First-principles data

Calculations on PtFeSi2(001) surface (P2_1, #4) (d_slab = 4.7 Å) with DFT-PBE (remark: doubtful) yield an average distance from each atom to its closest neighbor of 2.348 Å, a geometric slab thickness excluding atomic radii of 2.885 Å and a shortest interatomic contact of 2.314 Å.

Calculations on the (010) face of sinoite (Si2N2O) (d_slab = 11.0 Å) with DFT-r2SCAN yield an electron affinity of 3.1 eV.